Crystal	Case	Theory	Remark	Result
interstitial O near the interface of SiO2 on Si(111)	0.6 Å into the Si from interface 1, bonded to 2 Si at charge 0, bonded to 2 Si at charge -2	HISS	one site in one model; one charge is only metastable; its rebonding leaves an atom further out short of a bond; the same calculation in HSE06 missed its lab check	Et − Ev (0/-1), Si 4.13 eV
P_Si + H near the Al2O3/Si(001) interface	interface 1 (Al2O3 on the upper Si(001) face), 3.2 Å into the Si	HSE	one site in one model; the passivant doesn't stay bonded at the defect; this method missed its lab check	Et − Ev (+2/0), Si 0.09 eV